Calculated properties

amorphous HfO2 with 6.7 OH per nm², reaction O-H* + Ru(acac)3 → O-Ru(acac)2* + Hacac (Ru(acac)3 = tris(acetylacetonato)ruthenium), 2.39 nm² cell / optB88-vdW//r2SCAN+rVV10 (remark: r2SCAN+rVV10 missed its lab check on barriers; one patch of a glass that a learned potential made) / activation barrier (from the adsorbed state): 1.31 eV / transition-state energy (relative to the separated reactants): -0.37 eV